Computed values

DFT (PBE) predicts that intermetallic NbMoRuAu (space group F-43m) (under 2 GPa pressure) has an average DOS within approximately ±0.2 eV of the Fermi level of 1.604 states/eV per atom and a mean magnitude of the group velocity on the Fermi surface of 2.381 10⁵ m/s.
DFT (PBEsol) predicts that Fe4P (space group Pm-3m) has an average DOS within approximately ±0.2 eV of the Fermi level of 1.136 states/eV per atom, a spin polarization ratio near the Fermi energy of -56.75 % and a largest atomic spin magnetic moment of 3.225 μ_B.
DFT (PBEsol) gives the gold bismuth sulfide AuBiS2 (space group P3m1) (at the lattice parameters of AuBiSe2) an average DOS within approximately ±0.2 eV of the Fermi level of 0.241 states/eV per atom and a mean magnitude of the group velocity on the Fermi surface of 3.881 10⁵ m/s.
r2SCAN meta-GGA predicts that intermetallic TiTa3Mo4 (space group Cmm2) ((010) in-plane biaxial strain of +0.5%) has an average DOS within approximately ±0.2 eV of the Fermi level of 0.899 states/eV per atom, a total energy per atom referenced to zero strain of 0.794 meV atom⁻¹ and an average in-plane stress (tensile positive) of 1.403 GPa.
r2SCAN meta-GGA predicts that LiVNBr (space group P-6m2) (at 2 GPa) has an average DOS within approximately ±0.2 eV of the Fermi level of 0.217 states/eV per atom, a spin polarization ratio near the Fermi energy of 88.29 % and a largest atomic spin magnetic moment of 1.049 μ_B.
r2SCAN+SOC predicts that WMoRu6 (space group P-6m2) has an average DOS within approximately ±0.2 eV of the Fermi level of 1.012 states/eV per atom.
DFT (PBEsol) predicts that Ge4C (space group Imma) (on the lattice of Si4C) has an average DOS within approximately ±0.2 eV of the Fermi level of 0.185 states/eV per atom.
TPSS predicts that the tungsten platinum silicide W2PtSi3 (space group Cm) has an average DOS within approximately ±0.2 eV of the Fermi level of 0.457 states/eV per atom.
LDA (VWN) gives PdRu (space group P4/mmm) (on the lattice of NiRu) an average DOS within approximately ±0.2 eV of the Fermi level of 1.174 states/eV per atom and a mean magnitude of the group velocity on the Fermi surface of 5.176 10⁵ m/s.
rev-vdW-DF2 gives the chromium iron chloride CrFeCl4 (space group Cm) ((001) in-plane biaxial strain of -1.2%) an average DOS within approximately ±0.2 eV of the Fermi level of 0.558 states/eV per atom, a spin polarization ratio near the Fermi energy of -52.25 %, a largest atomic spin magnetic moment of 3.584 μ_B, a total energy per atom referenced to zero strain of 1.761 meV atom⁻¹ and an average in-plane stress (tensile positive) of -1.022 GPa.
r2SCAN+rVV10 predicts that a sheet of NbWSe4 has an average DOS within approximately ±0.2 eV of the Fermi level of 0.469 states/eV per atom.
r2SCAN meta-GGA gives intermetallic IrCuAl (space group Fmmm) an average DOS within approximately ±0.2 eV of the Fermi level of 0.397 states/eV per atom.
WC gives Fe2Co4InAl (space group R-3m) (remark: doubtful) an average DOS within approximately ±0.2 eV of the Fermi level of 0.314 states/eV per atom and a spin polarization ratio near the Fermi energy of 38.93 %.
r2SCAN meta-GGA predicts that intermetallic AuIn3 (space group Pm-3n) (at the lattice parameters of AuTl3) has an average DOS within approximately ±0.2 eV of the Fermi level of 0.390 states/eV per atom.
DFT (PBEsol) gives IrO2 (iridium(IV) oxide) (space group P42/mnm) an average DOS within approximately ±0.2 eV of the Fermi level of 0.477 states/eV per atom, a direction-averaged Drude plasma frequency of 3.917 eV, an ωp (basal plane) of 4.220 eV, an ωp ∥ c of 3.225 eV, a directionally averaged resistivity–mean free path product of 11.87 10⁻¹⁶ Ω m² and a product of resistivity and electron mean free path in the ab plane of 10.65 10⁻¹⁶ Ω m².
TPSS predicts that the platinum cobalt silicide PtCo3Si4 (space group R3) has an average DOS within approximately ±0.2 eV of the Fermi level of 0.436 states/eV per atom.